First-principles data

* polar orthorhombic (Pca21) ZrO2 with Sc on 6.25% of the cation sites and H on 3.12% of the anion sites, stress-free, one quasi-random Zr30Sc2O62H2 cell, uniform polarization reversal with oxygen crossing the cation planes, through Pbcm: r²SCAN+rVV10 mean anion–cation relative displacement 0.707 Å, path-averaged dynamical charge of the anion -1.95 e
* polar orthorhombic (Pca21) Hf0.25Zr0.75O2 with Ga on 6.25% of the cation sites and compensating vacancies on 1.56% of the O sites, stress-free, one quasi-random Zr23Hf7Ga2O63 cell, uniform polarization reversal with oxygen crossing the cation planes, through Pbcm: r²SCAN+rVV10 mean anion–cation relative displacement 0.759 Å, path-averaged dynamical charge of the anion -2.01 e
* Sr-Zr co-doped wurtzite AlN with 25% Sr and 25% Zr on the cation sites, stress-free, one quasi-random Al24Sr12Zr12N48 cell, uniform polarization reversal through the layered hexagonal structure: r²SCAN+rVV10 mean anion–cation relative displacement 1.061 Å, path-averaged dynamical charge of the anion -3.06 e
* Sc-doped polar orthorhombic Hf0.5Zr0.5O2 (Pca2₁) with Sc on 12.5% of cation sites and charge-compensating vacancies on 3.12% of O sites, (001) film at 0% biaxial strain, one quasi-random Hf14Zr14Sc4O62 cell, uniform polarization reversal with oxygen crossing the cation planes, through Pbcm: r²SCAN+rVV10 mean anion–cation relative displacement 0.777 Å, path-averaged dynamical charge of the anion -2.02 e
* polar orthorhombic (Pca21) HfO2 with Tm on 6.25% of the cation sites and compensating vacancies on 1.56% of the O sites, stress-free, one quasi-random Hf30Tm2O63 cell, uniform polarization reversal with oxygen crossing the cation planes, through Pbcm: r²SCAN+rVV10 mean anion–cation relative displacement 0.701 Å, path-averaged dynamical charge of the anion -2.03 e
* polar orthorhombic Hf0.75Zr0.25O2 with Ti substituting for 3.12% of the cations, stress-free, one quasi-random Hf23Zr8TiO64 cell, uniform polarization reversal through the tetragonal structure: r²SCAN+rVV10 mean anion–cation relative displacement 0.569 Å, path-averaged dynamical charge of the anion -1.95 e
* polar orthorhombic (Pca21) Hf0.5Zr0.5O2 with La on 6.25% of the cation sites, Ce on 3.12% of the cation sites and compensating vacancies on 1.56% of the O sites, stress-free, one quasi-random Zr15Hf14La2CeO63 cell, uniform polarization reversal with oxygen crossing the cation planes, through Pbcm: r²SCAN+rVV10 mean anion–cation relative displacement 0.738 Å, path-averaged dynamical charge of the anion -2.03 e
* wurtzite AlN with Ca on 8.33% of the cation sites and Zr on 8.33% of the cation sites, (0001) film at 0% biaxial strain, one quasi-random Al40Ca4Zr4N48 cell, uniform polarization reversal through the layered hexagonal structure: r²SCAN+rVV10 mean anion–cation relative displacement 1.142 Å, path-averaged dynamical charge of the anion -3.00 e